Simulation summary

Calculations on HfSiC2 (P3m1) with MACE-MPA-0+D3(BJ) (machine-learned potential) yield a lowest optical phonon at the zone centre (negative if imaginary) of -26.64 cm⁻¹.

With EAM (force field), we obtain for AgAu4 (R-3m) a lowest optical phonon at the zone centre (negative if imaginary) of 29.22 cm⁻¹.

Calculations on SnTiS4 (Imma) with PET-MAD-S 1.6 (machine-learned potential) yield a lowest optical phonon at the zone centre (negative if imaginary) of 58.27 cm⁻¹.

Calculations on AlCr2As (P21) with SevenNet-l3i5 (machine-learned potential) yield a lowest optical phonon at the zone centre (negative if imaginary) of 94.84 cm⁻¹.

With MACE-MPA-0 (machine-learned potential), we obtain for NiCoZrSi2 (I-4m2) a lowest optical phonon at the zone centre (negative if imaginary) of 140.8 cm⁻¹.

Calculations on NaGeNO (Pca21) with MACE-MPA-0+D3(BJ) (machine-learned potential) yield a lowest optical phonon at the zone centre (negative if imaginary) of 112.7 cm⁻¹.

Calculations on InScSe3 (P3m1) with PET-OMat-S+D3(BJ) (machine-learned potential) yield a lowest optical phonon at the zone centre (negative if imaginary) of 28.06 cm⁻¹.

With MACE-MPA-0 (machine-learned potential), we obtain for AlIn2PAs2 (Imm2) a lowest optical phonon at the zone centre (negative if imaginary) of 61.68 cm⁻¹.

Calculations on ordered Ga0.4Al0.6As (R3m) with PET-MAD-S 1.6+D3(BJ) (machine-learned potential) yield a lowest optical phonon at the zone centre (negative if imaginary) of 48.02 cm⁻¹.

With DFT (PBEsol), we obtain for CoNaF4 (Cmmm) a lowest optical phonon at the zone centre (negative if imaginary) of 44.91 cm⁻¹.

With DFT (PBE), we obtain for Na3AsSe4 (P-421c) (remark: doubtful) a lowest optical phonon at the zone centre (negative if imaginary) of 18.80 cm⁻¹.

Calculations on MoW2Si6 (Immm) with PET-OMat-S (machine-learned potential) yield a lowest optical phonon at the zone centre (negative if imaginary) of 130.3 cm⁻¹.

With PET-OMAD-S (machine-learned potential), we obtain for Al2NP (R-3m) a lowest optical phonon at the zone centre (negative if imaginary) of 230.5 cm⁻¹.

Calculations on AlScSb2 (R3m) with DFT (PBE) yield a lowest optical phonon at the zone centre (negative if imaginary) of 30.96 cm⁻¹.

Calculations on Al2InP2As (Imm2) with DFT (PBEsol) yield a lowest optical phonon at the zone centre (negative if imaginary) of 76.64 cm⁻¹.

With MACE-MPA-0 (machine-learned potential), we obtain for NiCo2VSi2 (P21/m) a lowest optical phonon at the zone centre (negative if imaginary) of 111.9 cm⁻¹.

Calculations on FeCuSe2 (P3m1) with DFT (PBE) yield a lowest optical phonon at the zone centre (negative if imaginary) of 53.62 cm⁻¹.

With PET-OMAD-S (machine-learned potential), we obtain for ordered Ta0.5Nb0.5As0.5P0.5 (Imm2) a lowest optical phonon at the zone centre (negative if imaginary) of 131.2 cm⁻¹.

Calculations on Ta2HfGe2Si4 (C222) with DFT (PBEsol) yield a lowest optical phonon at the zone centre (negative if imaginary) of 85.80 cm⁻¹.

Calculations on ordered Sc0.5In0.5N (R-3m) with MACE-MPA-0+D3(BJ) (machine-learned potential) yield a lowest optical phonon at the zone centre (negative if imaginary) of 92.47 cm⁻¹.

Calculations on ordered Hf0.5Zr0.5NiSn (R3m) with PET-OMat-S+D3(BJ) (machine-learned potential) yield a lowest optical phonon at the zone centre (negative if imaginary) of 114.7 cm⁻¹.

Calculations on ordered Ge0.5SiSn0.5C (P3m1) with SevenNet-0 (machine-learned potential) yield a lowest optical phonon at the zone centre (negative if imaginary) of 86.19 cm⁻¹.

Calculations on ordered Sn0.5Ge0.5Sb2Te4 (Cm) with PET-MAD-S 1.6+D3(BJ) (machine-learned potential) yield a lowest optical phonon at the zone centre (negative if imaginary) of 33.93 cm⁻¹.

With PET-MAD-S 1.6 (machine-learned potential), we obtain for ordered YSc0.5In0.5N2 (R3m) a lowest optical phonon at the zone centre (negative if imaginary) of 94.58 cm⁻¹.

Calculations on ordered Sn0.75Ge0.25S0.25Se1.75 (Pm) with SevenNet-0+D3(BJ) (machine-learned potential) yield a lowest optical phonon at the zone centre (negative if imaginary) of 19.13 cm⁻¹.

Calculations on MoSiO4 (Cmmm) with PET-OMAD-S (machine-learned potential) yield a lowest optical phonon at the zone centre (negative if imaginary) of 175.4 cm⁻¹.

With SevenNet-0 (machine-learned potential), we obtain for Ga5P4Sb (I-4m2) a lowest optical phonon at the zone centre (negative if imaginary) of 48.10 cm⁻¹.

With rev-vdW-DF2, we obtain for a freestanding sheet of C (R-3m) (2 layers) a lowest optical phonon at the zone centre (negative if imaginary) of -33.63 cm⁻¹.

With PET-OMAD-S (machine-learned potential), we obtain for ordered In0.6Ga0.4As (Cm) a lowest optical phonon at the zone centre (negative if imaginary) of 46.75 cm⁻¹.

With PET-OMAD-S+D3(BJ) (machine-learned potential), we obtain for ordered Cd0.5Zn0.5Cl2 (C2/m) a lowest optical phonon at the zone centre (negative if imaginary) of 58.21 cm⁻¹.

Calculations on ordered GaTe0.5Se0.5 (Cm) with PET-OMat-S+D3(BJ) (machine-learned potential) yield a lowest optical phonon at the zone centre (negative if imaginary) of 41.22 cm⁻¹.

With SevenNet-0 (machine-learned potential), we obtain for ordered Sc0.8Al0.2N (I4/mmm) a lowest optical phonon at the zone centre (negative if imaginary) of -151.2 cm⁻¹.